{"formula": "non-crystalline Al₂SiO₅", "case": "reaction Al-O + HF → Al-F + H-O of one molecule with one Al-O bond, r(Al–O) = 1.72 Å, θ(Al–O–Si) = 156°, one bond selected for low E_TS, attacked Al CN = 4 (O), leaving O CN = 1 (Si) + 1 (Al)", "xc": "PBE0-D3(BJ) on r²SCAN+rVV10 geometries", "remark": "a learned potential made the glass; the molecule splits at another bond first; the attacked bond doesn't fully break", "calculated supercell band gap at Γ in the product state [eV]": 6.04}